gaseous i-C3F7I, name: heptafluoro-2-iodopropane / ωB97M-V//ωB97X-D3(BJ) / I 5p character of the excess-electron orbital in the relaxed anion: 58 % / C 2p character of the excess-electron orbital in the relaxed anion: 26 % / F 2p character of the excess-electron orbital in the relaxed anion: 7 % / C 2s character of the excess-electron orbital in the relaxed anion: 5 % / rms radius of the anion orbital holding the extra electron after geometry relaxation: 2.1 angstrom
CH3C(O)NCH on Ru(10-15) / rev-vdW-DF2 / shortest C–Ru bond length between adsorbate and surface: 2.12 angstrom / shortest N–Ru bond length between adsorbate and surface: 2.06 angstrom / shortest O–Ru bond length between adsorbate and surface: 2.03 angstrom / longest C-H bond length in the adsorbate: 1.11 angstrom / longest C-N bond length in the adsorbate: 1.40 angstrom / internal C-C bond length of the adsorbate: 1.50 angstrom
the reaction Ta((CH3)3CN)(CH3NCH2)(N(CH3)2)2* → Ta((CH3)3CN)(N(CH3)2)2* + CH3NCH2* on N-terminated ε-TaN(10-11) / RPBE//rev-vdW-DF2 / reaction barrier measured from the adsorbed reactant: 0.17 eV
α-As2Se3, germanium incorporated on the selenium sublattice, at the 4e position coordinated by 2 As atoms, mean bond length 2.43 Å, using elemental reservoirs / r2SCAN+rVV10 with HSE06 band edges (remark: not checked against measurements) / ΔH_f (E_F = E_VBM + E_g/2): 1.65 eV / favored charge state for the Fermi level at the gap center: 0.00 e
PF3 overlayer on Co(0001), 0.85 nm² surface supercell / r2SCAN+rVV10//rev-vdW-DF2 (remark: not checked against measurements) / average E_ads at 1.2 adsorbates/nm², negative for exothermic adsorption: -1.77 eV / average E_ads at 2.4 adsorbates/nm², negative for exothermic adsorption: -1.80 eV / average E_ads at 3.5 adsorbates/nm², negative for exothermic adsorption: -1.82 eV / average E_ads at 4.7 adsorbates/nm², negative for exothermic adsorption: -1.84 eV
wz-Al0.75Sc0.25N:Mg,Zr with 2.08% Mg and 2.08% Zr as percentages of all cation sites, 0 GPa, Al34Sc12ZrMgN48 quasirandom supercell, single configuration, one polar domain / HSE06 hybrid DFT (remark: the same calculation in r2SCAN+rVV10 missed its lab check) / piezoelectric modulus d33: 15.9 pm/V / piezoelectric modulus d31: -5.9 pm/V / piezoelectric modulus d15: -2.6 pm/V / piezoelectric strain coefficient d33,f of a laterally clamped film, along c: 9.54 pm/V
H-saturated Si(100)-2×1 (two H per dimer, one on each Si), band of the rock of CH3 bonded to C (mixed with the C-C stretch of CH3 bonded to C; rock of CH3 bonded to N; the 4th highest in wavenumber of 4 such; 2 modes per cell) at the reacting site after the step Si-H* + Hf(NEtMe)4 → Si-Hf(NEtMe)3* + HNEtMe, 1.2 nm² supercell / r2SCAN+rVV10 (remark: the product may have lower forms) / ω_harm (lowest mode of the band): 899 1/cm / upper end of the band's harmonic frequency range: 904 1/cm
RuAl in No. 221, step along [010] on the Al-terminated (100) surface, unreconstructed, one layer high, from the vicinal (301) surface with terraces 8.9 Å wide, second lowest-energy edge termination in PBEsol at midway chemical potentials, whose least coordinated atom is Al with 8 neighbours, with 0.5 fewer Al atoms per period than the crystal and its terraces would have / r2SCAN+rVV10 on rescaled PBEsol geometries (remark: this method missed its lab check) / formation energy per step period at the center of the chemical potential range bounded by the pure elements: 1206 meV / formation energy per unit length of step edge (chemical potentials centered between the pure-element bounds): 404.6 meV/Å / step energy per repeat unit under Ru-rich conditions (Δμ_Ru = 0 relative to elemental Ru): 856 meV / step energy per repeat unit under Al-rich conditions (Δμ_Al = 0 relative to elemental Al): 1556 meV
As-doped wurtzite Al0.75Sc0.25N (8.33% anion substitution), 0 GPa, Al36Sc12N44As4 quasirandom supercell, single configuration, one polar domain / r2SCAN+rVV10 (remark: this method missed its lab check) / piezoelectric modulus d33: 12.9 pm/V / piezoelectric modulus d31: -4.4 pm/V / piezoelectric modulus d15: -2.2 pm/V / piezoelectric strain coefficient d33,f of a laterally clamped film, along c: 8.99 pm/V
amorphous mixed oxide of indium, gallium and zinc in the atomic proportions 1:2:1, O vacancy (charge +1; the missing O was bonded to 1 In, 2 Ga and 1 Zn; nearest metals Ga at 1.8 Å, Zn at 2.3 Å, Ga at 2.4 Å, In at 2.5 Å and Ga at 3.6 Å) / HSE06 hybrid DFT (remark: not checked against measurements; a learned potential made the glass) / excess energy over the mean of the next higher and next lower charge states (positive means never the ground state): 0.51 eV
gaseous tetrakis(tert-butoxo)titanium (Ti(OtBu)4), O atom (bonded to C and Ti; one of 4 alike), isolated molecule / r2SCAN+rVV10 / O-C bond distance: 1.42 angstrom / O-Ti bond distance: 1.80 angstrom
alpha-quartz SiO2 in P3221, N on O's site next to interstitial H, charge 0, atom: N with 1 H at 1.02 Å and 2 Si at 1.69 to 1.70 Å, part of the defect / r2SCAN meta-GGA / ground-state Bader charge of N: -1.99 e
amorphous InGaZnO4 (a-InGaZnO4), O atom (bonded to 3 Ga at 1.86 to 1.88 Å), melt-quench model no. 5, without defects / r2SCAN with semicore states (remark: such values missed their lab check; a learned potential made the glass) / ¹⁷O C_Q: 5.70 MHz
SiBr3CH3(ads) → SiBr2CH3(ads) + Br(ads) on Si-terminated Mo3Si(110) / harmonic transition-state theory on r2SCAN+rVV10//rev-vdW-DF2 (remark: the same calculation in rev-vdW-DF2 missed its lab check on barriers; DFT didn't follow the whole path) / log₁₀(k_−1/s⁻¹), reverse step, per site with θ = 1 for each reacting adsorbate, T = 300 °C: -0.6 / log10 γ at 300 °C, γ = reaction probability per gas-surface collision: -1.2
Ni substituting for one Si atom at a depth of 1.4 Å in Si-terminated NiSi2(111) / BEEF-vdW on rescaled rev-vdW-DF2 geometries (remark: the same calculation in rev-vdW-DF2 missed its lab check on pure metals) / formation energy of substitutional Ni with respect to elemental solid Si and ferromagnetic bulk Ni: -0.10 eV / segregation energy relative to the equivalent site 4.6 Å below the surface (negative if this site is favored): 0.35 eV
diamond (C), substitutional cadmium impurity, charge -2, defect conc. 1E20 cm-3, w/o free-carrier scattering / r2SCAN + T-matrix and Boltzmann transport (remark: this method missed its lab check on dopants that give free carriers) / lattice thermal conductivity at 300 K with defect scattering from the mass difference only: 533 W/(m K) / lattice thermal conductivity κ_L at 300 K including only the force-constant perturbation of the defect: 798 W/(m K)